When Na$_\text{i}^{0}$ in SnCdNa$_2$O$_4$ (space group No. 10) (32-atom host supercell) is calculated with vdW-DF-cx, the calculated widest gap near the Fermi level is 1.275 eV and the calculated gap between filled and empty levels is 0.000 eV.
When Al$_\text{Zn}$ (site 1 of 2) in Zn$_6$Cr (space group No. 139) (1 in every 24 substituted) is calculated with r²SCAN, the density of states within about 0.4 eV of the Fermi level is 0.325 states/eV per atom, the spin polarisation near the Fermi level is -3.89 %, the net spin moment of the cell is 0.427 μB and the largest spin moment on one atom is 2.932 μB.
We ran r²SCAN on the (1 1 0) surface of Ga$_4$Zn$_2$Ag$_5$ (space group No. 12) (slab thickness = 9.0 Å) and found that its surface energy is 0.66 J/m2.
We ran DD-r2SCANH on Cd$_5$PbS$_2$Se$_4$ (space group No. 8) and found that its calculated widest gap near the Fermi level is 1.862 eV and its calculated gap between filled and empty levels is 1.862 eV.
We ran HSE on the (1 1 0) surface of NbTa$_2$TiC$_4$ (space group No. 99) (slab thickness = 8.8 Å) and found that its calculated band gap is 0.00 eV.
We ran BEEF-vdW on In$_2$Cu$_2$PbMg$_2$ (space group No. 12) and found that its density of states within about 0.4 eV of the Fermi level is 0.365 states/eV per atom.
When Sn$_3$ZnPt$_4$Ca$_2$ (space group No. 115) is calculated with r²SCAN, the density of states within about 0.4 eV of the Fermi level is 0.485 states/eV per atom.
When Va$_\text{N}^{0}$ (5-fold site) in Hf$_4$N$_5$ (space group No. 87) (36-atom supercell, N-rich conditions) is calculated with HSE (remark: doubtful: it includes the strain energy of another functional's geometry), the formation energy is 3.70 eV.
When Ca3MgS3O (space group Amm2) is calculated with GGA-PBEsol, the hole mass (harmonic mean over directions) is 0.605 m_e, the shear modulus (Hill average) is 35.53 GPa, the Young's modulus (Hill average) is 89.02 GPa, the highest zone-centre vibration of the computed cell is 417.9 cm⁻¹, the Poisson's ratio (Hill average) is 0.253 and the longitudinal speed of sound in a polycrystal is 6.414 km/s.
When Ag$_\text{Cu}$ (site 1 of 2) in kesterite ZnCu$_2$GeS$_4$ (1 in every 8 substituted) is calculated with PET-MAD-S 1.6 (machine-learned potential), the substitution energy is 0.59 eV.
When NaCl-type NpS is calculated with LDA, the volume is 19.3 Å³/atom.
When the (1 1 0) surface of CuRh$_8$ (space group No. 139) (slab thickness = 5.6 Å) is calculated with HSE, the calculated band gap is 0.00 eV.
When Va$_\text{Ta}^{0}$ (site 2 of 3) in WTa$_5$C$_6$ (space group No. 12) (36-atom supercell, referenced to the pure elements) is calculated with HSE (remark: doubtful: it includes the strain energy of another functional's geometry), the formation energy is 3.45 eV.
When WRuO$_5$ (space group No. 51) is calculated with rev-vdW-DF2 (remark: doubtful: it includes the strain energy of another functional's geometry), the formation energy is -1.67 eV/atom.
When the (0001) surface of AgCu8 (space group R-3) (12.5 Å film) is calculated with r²SCAN, the surface energy is 1.63 J/m2.
We ran HSE06+BSE on orthorhombic perovskite TiBaO$_3$ and found that its binding energy of the lowest direct exciton is 0.390 eV and its refractive index at 589 nm with excitons is 2.450. Measurements on it find a refractive index of 2.395 (orthorhombic, at 589 nm, least principal value).
We ran GGA-PBEsol on a (101) film of CoFe$_4$Si (slab thickness of about 11 Å, indexed in the ordered cell, Fe atoms nearest the surface replaced with Mn) and found that its mean distance to the nearest neighbour is 2.396 Å, its height between the outermost atoms is 9.900 Å and its distance from a replaced site to the nearest atom of the rest of the film is 2.437 Å.
When Ge$_4$N$_4$SO (space group No. 8) is calculated with GGA-PBEsol, the hole mass (harmonic mean over directions) is 2.147 m_e and the energy of mixing from Ge2N2O and Ge2N2S in the Cmc21 structure is 5.804 meV/atom.
We ran OFR2 on AlNb$_3$C$_2$N$_2$ (space group No. 156) and found that its density of states within about 0.4 eV of the Fermi level is 0.494 states/eV per atom.
We ran GGA-PBEsol on W$_3$VN$_4$ (space group No. 25) and found that its density of states within about 0.4 eV of the Fermi level is 0.502 states/eV per atom.
When AlCu$_2$TeSe$_2$ (space group No. 36) is calculated with GGA-PBEsol, the lowest optical phonon at the zone centre (negative if imaginary) is 48.64 cm⁻¹.
We ran SG4 on ordered Zn$_{0.25}$Mg$_{0.75}$S (space group No. 42) and found that its mean electron effective mass is 0.23 m_e.
We ran r2SCAN+D3(BJ) on Sb$_\text{Te}$ in Mo$_3$WSe$_6$Te$_2$ (space group No. 25) (1 in every 4 substituted) and found that its substitution energy is 1.35 eV.
We ran SevenNet-l3i5 (machine-learned potential) on SiGeBi$_6$O$_{14}$ (space group No. 5) and found that its volume is 13.8 Å³/atom.